First-principles data

Formula	Space group	System	Method	Remark	Result
Ru2Ir5Co5	P3m1	Pt substituting for Ru (next to 6 Co and 6 Ru), 16.7% Pt	PBEsol	-	density of states within about 0.4 eV of the Fermi level 1.174 states/eV per atom; spin polarisation near the Fermi level -1.81 %; net spin moment of the cell 24.1 μB; largest spin moment on one atom 1.680 μB
HfZrTi2Si8	Amm2	neutral Si vacancy (site 4 of 6), 36-atom cell	PBE	-	density of states within about 0.4 eV of the Fermi level 0.288 states/eV per atom
NbTaC2	Pmma	-	AM05	-	density of states within about 0.4 eV of the Fermi level 0.411 states/eV per atom
NiTiSi2	P4/mmm	-	PBE	-	density of states within about 0.4 eV of the Fermi level 0.505 states/eV per atom
Ta3W3N4	P4mm	-	SCAN	-	density of states within about 0.4 eV of the Fermi level 0.271 states/eV per atom
Al4ZnPd	I222	neutral Pd-on-Zn antisite defect (Pd(Zn)), (100)-oriented, in-plane biaxial strain of -1.2%, supercell size 24 atoms	AM05	-	density of states within about 0.4 eV of the Fermi level 0.353 states/eV per atom
cubic Laves phase LaMg2	-	neutral native Mg interstitial (Mg(i)), supercell of 24 atoms	revTPSS	-	density of states within about 0.4 eV of the Fermi level 0.905 states/eV per atom
Co3GeSnS2	R-3m	Sb substituting for Ge, 1 in 4	PBEsol	doubtful: the average over energy may be far from the value at the Fermi level itself, and can even change the other way	density of states within about 0.4 eV of the Fermi level 0.607 states/eV per atom